First-principles data

PET-MAD-S 1.6+D3(BJ) (machine-learned potential) gives orthorhombic ordered Al0.5Ga0.5P0.5As0.25Sb0.25 (space group Pmm2, #25) an energy of formation of -0.44 eV/atom.
AM05 gives monoclinic ordered AgInZrTe0.5Se2.5 (space group Pm, #6) (remark: doubtful: it includes the strain energy of another functional's geometry) an energy of formation of -0.72 eV/atom.
HSE06 predicts that tetragonal ordered K1.5Na0.5S (space group P-4m2, #115) has an energy of formation of -1.10 eV/atom.
PET-OMat-S (machine-learned potential) gives orthorhombic BaLa2Zn2 (space group Cmmm, #65) an energy of formation of -0.14 eV/atom.
HSE06 predicts that tetragonal ordered In2.5Ga0.5S4 (space group I-4, #82) has an energy of formation of -0.56 eV/atom.
r²SCAN gives NbSe4 (space group P4/mcc) an energy of formation of -0.60 eV/atom.
r²SCAN predicts that Pd3PtGe4 (space group Pm) has an energy of formation of -0.44 eV/atom.
SOGGA gives In2Sc3N5 (space group C2/m) (remark: doubtful: it includes the strain energy of another functional's geometry) an energy of formation of -1.15 eV/atom.
r2SCAN+D3(BJ) predicts that tetragonal KTl2TaSe4 (space group I-42m, #121) has an energy of formation of -0.90 eV/atom.
r²SCAN gives trigonal ordered In0.25Al0.75P0.25As0.75 (space group P3m1, #156) an energy of formation of -0.55 eV/atom.
LDA gives tetragonal TiPd5Zn (space group P4/mmm, #123) an energy of formation of -0.47 eV/atom.
r2SCAN+SOC predicts that orthorhombic V2NbCN2 (space group Imm2, #44) has an energy of formation of -0.88 eV/atom.
LDA gives tetragonal ordered LiI0.5Br0.5 (space group I-42d, #122) (remark: doubtful: it includes the strain energy of another functional's geometry) an energy of formation of -1.62 eV/atom.
PBEsol predicts that tetragonal Hf3Rh2Cu (space group P4/mmm, #123) has an energy of formation of -0.60 eV/atom.
HSE06 gives tetragonal Ti4TaMo3Al2 (space group P4mm, #99) (remark: doubtful: it includes the strain energy of another functional's geometry) an energy of formation of -0.28 eV/atom.
Experimentally, BaSi2 (Pnma) has a formation enthalpy of -36.6 kcal/mol (298 K). rev-vdW-DF2 gives orthorhombic BaSi2 (remark: doubtful: it includes the strain energy of another functional's geometry) an energy of formation of -0.34 eV/atom.